Calculated properties

amorphous InGaZnO4 of low density (4.75 g/cm³), O atom (bonded to 2 In and 2 Zn; 3.93 Å from the defect) at interstitial H (charge +1; as a hydroxyl; nearest metals Zn at 2.4 Å, In at 2.5 Å, Zn at 2.8 Å, Zn at 2.9 Å and Ga at 3.2 Å) | LAK on r2SCAN geometries (remark: such values missed their lab check; a learned potential made the glass; includes a lasting rearrangement of the glass) | ¹⁷O quadrupole coupling C_Q (eQV_zz/h) -2.29 MHz